First-principles data

ζ-V4C3; r2SCAN meta-GGA; V 3d contribution to N(EF) in states per eV per V atom: 0.89; C 2p contribution to N(EF) in states per eV per C atom: 0.089
Sc4Pt5Zn in P4/mmm; r2SCAN meta-GGA; Sc 3d contribution to N(EF) in states per eV per Sc atom: 0.46; Pt 5d contribution to N(EF) in states per eV per Pt atom: 0.24; Zn 3d contribution to N(EF) in states per eV per Zn atom: 0.004
KPt4B4 in I4/m; r2SCAN meta-GGA; Pt 5d contribution to N(EF) in states per eV per Pt atom: 0.27; B 2p contribution to N(EF) in states per eV per B atom: 0.27
VPd12Al3 in P4/mmm; r2SCAN meta-GGA; V 3d contribution to N(EF) in states per eV per V atom: 1.58; Pd 4d contribution to N(EF) in states per eV per Pd atom: 0.61; Al 3p contribution to N(EF) in states per eV per Al atom: 0.14
La2MgRh3Sn4 in P-4m2; r2SCAN meta-GGA; La 5d contribution to N(EF) in states per eV per La atom: 0.76; La 4f contribution to N(EF) in states per eV per La atom: 0.092; Rh 4d contribution to N(EF) in states per eV per Rh atom: 0.69; Sn 5s contribution to N(EF) in states per eV per Sn atom: 0.028; Sn 5p contribution to N(EF) in states per eV per Sn atom: 0.51
Sc8AgTe3 in Pm; r2SCAN meta-GGA; Sc 3d contribution to N(EF) in states per eV per Sc atom: 1.14; Ag 4d contribution to N(EF) in states per eV per Ag atom: 0.083; Te 5s contribution to N(EF) in states per eV per Te atom: 0.008; Te 5p contribution to N(EF) in states per eV per Te atom: 0.048
Mg2Ni6C in Fm-3m; r2SCAN meta-GGA; Ni 3d contribution to N(EF) in states per eV per Ni atom: 0.088; C 2p contribution to N(EF) in states per eV per C atom: 0.064
VCrB in Pnma; r2SCAN meta-GGA; V 3d contribution to N(EF) in states per eV per V atom: 0.65; Cr 3d contribution to N(EF) in states per eV per Cr atom: 0.54; B 2p contribution to N(EF) in states per eV per B atom: 0.051
LaY2GaC in P4/mmm; r2SCAN meta-GGA; La 5d contribution to N(EF) in states per eV per La atom: 0.21; La 4f contribution to N(EF) in states per eV per La atom: 0.022; Y 4d contribution to N(EF) in states per eV per Y atom: 0.27; Ga 4s contribution to N(EF) in states per eV per Ga atom: 0.004; Ga 4p contribution to N(EF) in states per eV per Ga atom: 0.38; C 2p contribution to N(EF) in states per eV per C atom: 0.11
Y3CrPt12 in P4/mmm; r2SCAN meta-GGA; Y 4d contribution to N(EF) in states per eV per Y atom: 0.23; Cr 3d contribution to N(EF) in states per eV per Cr atom: 1.55; Pt 5d contribution to N(EF) in states per eV per Pt atom: 0.83
MgRhPd14 in Amm2; r2SCAN meta-GGA; Rh 4d contribution to N(EF) in states per eV per Rh atom: 1.36; Pd 4d contribution to N(EF) in states per eV per Pd atom: 1.07
Zr2AsS2 in R-3m; r2SCAN+rVV10; Zr 4d contribution to N(EF) in states per eV per Zr atom: 0.78; As 4s contribution to N(EF) in states per eV per As atom: 0.013; As 4p contribution to N(EF) in states per eV per As atom: 0.096; S 3p contribution to N(EF) in states per eV per S atom: 0.17
TaNi3Pt4 in I4/mmm; r2SCAN meta-GGA; Ta 5d contribution to N(EF) in states per eV per Ta atom: 0.31; Ni 3d contribution to N(EF) in states per eV per Ni atom: 1.02; Pt 5d contribution to N(EF) in states per eV per Pt atom: 0.38
Y6C4Te in Cmcm; r2SCAN meta-GGA; Y 4d contribution to N(EF) in states per eV per Y atom: 0.18; C 2p contribution to N(EF) in states per eV per C atom: 0.27; Te 5s contribution to N(EF) in states per eV per Te atom: 0.005; Te 5p contribution to N(EF) in states per eV per Te atom: 0.034
Cr7Se8 in C2/m; r2SCAN meta-GGA; Cr 3d contribution to N(EF) in states per eV per Cr atom: 0.48; Se 4p contribution to N(EF) in states per eV per Se atom: 0.19
ScHf4Fe5 in P4/mmm; r2SCAN meta-GGA; Sc 3d contribution to N(EF) in states per eV per Sc atom: 0.13; Hf 5d contribution to N(EF) in states per eV per Hf atom: 0.091; Fe 3d contribution to N(EF) in states per eV per Fe atom: 0.20
MgPt7Si2 in I4/mmm; r2SCAN meta-GGA; Pt 5d contribution to N(EF) in states per eV per Pt atom: 0.41; Si 3p contribution to N(EF) in states per eV per Si atom: 0.22
Ca2Pd3ZnAs4 in P-4m2; r2SCAN meta-GGA; Ca 3d contribution to N(EF) in states per eV per Ca atom: 0.17; Pd 4d contribution to N(EF) in states per eV per Pd atom: 0.37; Zn 3d contribution to N(EF) in states per eV per Zn atom: 0.013; As 4s contribution to N(EF) in states per eV per As atom: 0.049; As 4p contribution to N(EF) in states per eV per As atom: 0.46
Ba5Rh3 in P63/mcm; r2SCAN meta-GGA; Ba 5d contribution to N(EF) in states per eV per Ba atom: 0.51; Rh 4d contribution to N(EF) in states per eV per Rh atom: 0.23
WNi5Rh6 in C2/m; r2SCAN meta-GGA; W 5d contribution to N(EF) in states per eV per W atom: 0.58; Ni 3d contribution to N(EF) in states per eV per Ni atom: 1.18; Rh 4d contribution to N(EF) in states per eV per Rh atom: 0.89
Sc3ZrAs4 in Cmmm; r2SCAN meta-GGA; Sc 3d contribution to N(EF) in states per eV per Sc atom: 0.29; Zr 4d contribution to N(EF) in states per eV per Zr atom: 0.58; As 4s contribution to N(EF) in states per eV per As atom: 0.003; As 4p contribution to N(EF) in states per eV per As atom: 0.078
Y6CuZn5 in Immm; r2SCAN meta-GGA; Y 4d contribution to N(EF) in states per eV per Y atom: 1.17; Cu 3d contribution to N(EF) in states per eV per Cu atom: 0.14; Zn 3d contribution to N(EF) in states per eV per Zn atom: 0.018
MgRu4Sn6 in I-42m; r2SCAN meta-GGA; Ru 4d contribution to N(EF) in states per eV per Ru atom: 0.79; Sn 5s contribution to N(EF) in states per eV per Sn atom: 0.035; Sn 5p contribution to N(EF) in states per eV per Sn atom: 0.26
Pd3PtCu6 in P2_1/m; r2SCAN meta-GGA; Pd 4d contribution to N(EF) in states per eV per Pd atom: 0.17; Pt 5d contribution to N(EF) in states per eV per Pt atom: 0.25; Cu 3d contribution to N(EF) in states per eV per Cu atom: 0.12